Calculated properties

## C vacancy with added 2 H near the interface of nitrided SiO2 on the polar faces of 4H-SiC, 4H-SiC (0001) Si-face/SiO<sub>2</sub> after nitridation, interface 1, 3.8 Å into the 4H-SiC
DFT (r2SCAN) results
remark: one site in one model; this method missed its lab check
r(Si-H) at charge +1: 1.553 Å
harmonic ν(Si-H) at charge state +1: 1576 cm-1
anharmonic Si-H stretch LVM frequency, charge state +1: 1394 cm-1
harmonic ν(Si-D) at q = +1: 1134 cm-1
anharmonic Si-D stretch wavenumber at charge state +1: 1035 cm-1

## N occupying a lattice site of Si with additional H near the interface between a film of Si<sub>4</sub>O<sub>5</sub>N<sub>2</sub> and its Si(001) substrate, 3.9 Å on the silicon side of interface no. 1
DFT (r2SCAN) results
remark: one site in one model; this method missed its lab check
r(Si-H) at charge 0: 1.479 Å
harmonic ν(Si-H) at charge state 0: 2231 cm-1
anharmonic Si-H stretch LVM frequency, charge state 0: 2154 cm-1
harmonic ν(Si-D) at q = 0: 1605 cm-1
anharmonic Si-D stretch wavenumber at charge state 0: 1565 cm-1

## Si vacancy with added 4 H near the interface of HfSiO<sub>4</sub> on Si(001), distance from interface 1 3.1 Å, within Si, upper (001) face adjoining HfSiO<sub>4</sub>
DFT (r2SCAN) results
remark: one site in one model; this method missed its lab check
r(Si-H) at charge 0: 1.496 Å
harmonic ν(Si-H) at charge state 0: 2151 cm-1
anharmonic Si-H stretch LVM frequency, charge state 0: 2077 cm-1
harmonic ν(Si-D) at q = 0: 1548 cm-1
anharmonic Si-D stretch wavenumber at charge state 0: 1509 cm-1

## V_Si + 2 H near the SiO<sub>2</sub>/Si<sub>0.75</sub>Ge<sub>0.25</sub>(001) interface, Si<sub>0.75</sub>Ge<sub>0.25</sub> strained to the Si lattice, 0.9 Å from interface 1 on the Si<sub>0.75</sub>Ge<sub>0.25</sub> side
DFT (r2SCAN) results
remark: one site in one model; this method missed its lab check
r(Si-H) at charge 0: 1.471 Å
harmonic ν(Si-H) at charge state 0: 2283 cm-1
anharmonic Si-H stretch LVM frequency, charge state 0: 2221 cm-1
harmonic ν(Si-D) at q = 0: 1642 cm-1
anharmonic Si-D stretch wavenumber at charge state 0: 1610 cm-1